Computed values

| Formula | Symmetry | Case | Method | Remark | Result |
|---|---|---|---|---|---|
| La₃Si₂C₂ | I4/mmm, #139 | - | HISS | - | density of states within about 0.2 eV of the Fermi level 0.535 states/eV per atom |
| L12 Mn₃Ge | - | +1.6% biaxial strain in the (111) plane | r2SCAN | doubtful | density of states within about 0.2 eV of the Fermi level 0.716 states/eV per atom; spin polarisation near the Fermi level -28.72 % |